DFT results

formula & space group & system & theory & remark & result \\
\hline
PtAu$_{3}$ & Pmmm, orthorhombic & neutral antisite Pt on the Au sublattice (Pt$_\text{Au}$) (next to 8 Au and 4 Pt), 32-atom cell & HSE06 & - & D(E) averaged from about 0.4 eV below to about 0.4 eV above E$_{F}$ 0.311 states/eV per atom \\
Ti$_{5}$Ta$_{3}$N$_{4}$ & P4mm, tetragonal & W-on-Ti substitution (W$_\text{Ti}$) (site 1 of 5), 1 in 20 & PBEsol & - & D(E) averaged from about 0.4 eV below to about 0.4 eV above E$_{F}$ 0.714 states/eV per atom \\
PtCu6Zn & P4/mmm & neutral Pt-on-Cu antisite (site 1 of 2), 32-atom cell & r²SCAN+SOC & - & D(E) averaged from about 0.4 eV below to about 0.4 eV above E$_{F}$ 0.292 states/eV per atom \\
SrHfPd2 & P4/mmm & neutral Pd vacancy, 32-atom cell & PBEsol & - & D(E) averaged from about 0.4 eV below to about 0.4 eV above E$_{F}$ 0.617 states/eV per atom \\
Ca$_{6}$Mg$_{5}$Al & C2/m, monoclinic & neutral Ca monovacancy (V$_\text{Ca}$) (next to 2 Al, 6 Ca and 6 Mg), 24-atom cell & r2SCAN & - & D(E) averaged from about 0.4 eV below to about 0.4 eV above E$_{F}$ 0.700 states/eV per atom \\
CaZn$_{4}$Ge$_{3}$ & P4/mmm, tetragonal & Sn-on-Ge substitution (Sn$_\text{Ge}$) (8-fold site), 1 in 12 & SCAN+rVV10 & - & D(E) averaged from about 0.4 eV below to about 0.4 eV above E$_{F}$ 0.197 states/eV per atom \\
TaSn$_{2}$S$_{4}$Se$_{2}$ & - & two-dimensional crystal & WC & - & D(E) averaged from about 0.4 eV below to about 0.4 eV above E$_{F}$ 0.269 states/eV per atom \\
V5Ru & Cmmm & - & AM05 & - & D(E) averaged from about 0.4 eV below to about 0.4 eV above E$_{F}$ 1.049 states/eV per atom \\
AuHf$_3$N & Pm-3m, cubic & neutral Au monovacancy (V$_{\mathrm{Au}}$), calculated in a cell of 40 atoms & r2SCAN & - & D(E) averaged from about 0.4 eV below to about 0.4 eV above E$_{F}$ 0.508 states/eV per atom \\
NpOs2Si2 & I4/mmm & Pt substituting for Os, 1 in 10 & PBEsol & - & D(E) averaged from about 0.4 eV below to about 0.4 eV above E$_{F}$ 1.614 states/eV per atom; spin polarization near the Fermi level 69.06 %; net spin magnetic moment per cell 16.55 μ_B; maximum site-projected spin moment 3.289 μ_B \\
Co$_{4}$PtNi$_{2}$ & Cm, monoclinic & - & v2-sregTM & - & D(E) averaged from about 0.4 eV below to about 0.4 eV above E$_{F}$ 1.075 states/eV per atom; spin polarization near the Fermi level -71.09 %; maximum site-projected spin moment 1.848 μ_B \\
LaIrO$_{4}$ & P2$_{1}$/c, monoclinic & - & r2SCAN & - & D(E) averaged from about 0.4 eV below to about 0.4 eV above E$_{F}$ 0.637 states/eV per atom \\
Ca$_{3}$NTe & Pm$\bar{3}$m, cubic & - & AM05 & - & D(E) averaged from about 0.4 eV below to about 0.4 eV above E$_{F}$ 0.459 states/eV per atom \\
TiMo$_{3}$N$_{4}$ & P6$_{3}$/mmc, hexagonal & - & WC & - & D(E) averaged from about 0.4 eV below to about 0.4 eV above E$_{F}$ 0.453 states/eV per atom \\
Mg$_{2}$NiIn$_{8}$ & P4/mmm, tetragonal & neutral interstitial C atom (C$_\text{i}$), 33-atom cell & HSE06 & - & D(E) averaged from about 0.4 eV below to about 0.4 eV above E$_{F}$ 0.349 states/eV per atom \\
RuNiCu$_{9}$Al & P3m1, trigonal & - & r²SCAN+rVV10 & - & D(E) averaged from about 0.4 eV below to about 0.4 eV above E$_{F}$ 0.578 states/eV per atom \\
Hf$_{2}$BTe & R$\bar{3}$m, rhombohedral & neutral Te monovacancy (V$_\text{Te}$), 28-atom cell & HSE06 & - & D(E) averaged from about 0.4 eV below to about 0.4 eV above E$_{F}$ 0.330 states/eV per atom \\
Ti$_{3}$Cr$_{3}$Si$_{2}$ & R32, rhombohedral & - & LDA & - & D(E) averaged from about 0.4 eV below to about 0.4 eV above E$_{F}$ 1.198 states/eV per atom \\
La$_{3}$Rh$_{2}$Pt$_{7}$ & C2/m, monoclinic & neutral Rh monovacancy (V$_\text{Rh}$), 36-atom cell & HSE12 & - & D(E) averaged from about 0.4 eV below to about 0.4 eV above E$_{F}$ 0.489 states/eV per atom \\
InTe (indium(II) telluride) & Fm$\bar{3}$m, cubic & Sb-on-In substitution (Sb$_\text{In}$), 12.5% Sb & HSE06 & doubtful: the k-mesh, or the interpolation on it, may be too coarse & D(E) averaged from about 0.4 eV below to about 0.4 eV above E$_{F}$ 0.398 states/eV per atom \\
ScCo4Zn & F-43m & neutral Co-on-Zn antisite, 24-atom cell & HSE06 & - & D(E) averaged from about 0.4 eV below to about 0.4 eV above E$_{F}$ 0.371 states/eV per atom; spin polarization near the Fermi level -25.79 %; net spin magnetic moment per cell 24.56 μ_B; maximum site-projected spin moment 1.894 μ_B \\
IrCo$_{2}$Ni$_{3}$Si$_{6}$ & Pmm2, orthorhombic & neutral Ir monovacancy (V$_\text{Ir}$), 48-atom cell & r2SCAN & - & D(E) averaged from about 0.4 eV below to about 0.4 eV above E$_{F}$ 0.274 states/eV per atom; spin polarization near the Fermi level -20.56 %; net spin magnetic moment per cell 4.351 μ_B; maximum site-projected spin moment 0.633 μ_B \\
In6P2As3Sb & P2/m & neutral P vacancy, 24-atom cell & HSE06 & - & D(E) averaged from about 0.4 eV below to about 0.4 eV above E$_{F}$ 0.276 states/eV per atom \\
Hf$_{7}$TiC$_{8}$ & C2/m, monoclinic & Zr-on-Hf substitution (Zr$_\text{Hf}$) (site 4 of 4), 1 in 14 & r2SCAN & - & D(E) averaged from about 0.4 eV below to about 0.4 eV above E$_{F}$ 0.130 states/eV per atom \\